Computed values

formula & symmetry & system & method & result \\
\hline
MgZn3O4 & P3m1 & -2.4% biaxial strain in the (11-20) plane & rigid-ion Morse (force field) & V/N 11.5 A^3/atom \\
Al1 Bi2 O6 Ti1 & R3, #146 & - & SevenNet-l3i5 (machine-learned potential) & stiffness matrix element C44 42.76 GPa; ν$_{VRH}$ 0.322; longitudinal acoustic velocity (polycrystalline average) 4.383 km/s; transverse sound velocity v$_{t}$ of the polycrystalline aggregate 2.248 km/s; Θ$_{D}$ (elastic) 328.2 K \\